Computed values

Calculations on a surface Hf atom (bonded to 5 O and 2 F, and to N of the adsorbate; 1.3 Å below the adsorbate-free surface's top heavy atom) beside intact adsorbed N2H4 on HfO2(001) (monoclinic, fluorinated, bridging F: 7.6 nm⁻²) (at a coverage of 0.95/nm²) with r²SCAN ΔSCF on r²SCAN+rVV10 geometries (remark: its lab check passed, but had no case like this; one of several forms of this termination; the surface is metastable, as it has a lower form; less sure for a transition metal in a compound) yield a XPS chemical shift of Hf 4f7/2 from the substrate component of 0.40 eV, a ΔBE_initial(Hf 4f7/2) vs. substrate peak of 0.19 eV and a final-state (screening) contribution to the Hf 4f7/2 binding energy shift from the substrate line of 0.21 eV.